Compound & Space group & System & Method & Remark & Lowest principal value of the elastic dipole (positive if it expands the crystal) (charge +3, Fermi level at the valence band top) [eV] & Middle principal value of the elastic dipole (positive if it expands the crystal) (charge +3, Fermi level at the valence band top) [eV] & Highest principal value of the elastic dipole (positive if it expands the crystal) (charge +3, Fermi level at the valence band top) [eV] \\
\hline
HfO2 & Pca21 & C on O's site next to Sc on Hf's site, in its lowest form at each charge & r2SCAN meta-GGA & not checked against measurements & 3.9 & 12.5 & 17.4 \\